K6SO5 [P31m] was studied in PBE+D2 (remark: doubtful: it includes the strain energy of another functional's geometry), where its enthalpy of mixing ΔH_mix from the P-62m end members KS and KO equals -9.675 meV atom⁻¹.